crystal & case & method & remark & net Bader charge of the ruthenium atom in the ground state [e] & QTAIM charge of Ru in the presence of the core hole, including the hole's charge [e] \\
\hline
adsorbate-free Ru (0001) facet & surface Ru atom (bonded to 9 Ru, and to Se of the adsorbate; level with the adsorbate-free surface's top heavy atom) beside intact adsorbed H2Se, surface coverage 0.99 nm⁻² & r²SCAN on r²SCAN+rVV10 geometries & at best metastable, as a reacted form is lower & -0.04 & -0.32 \\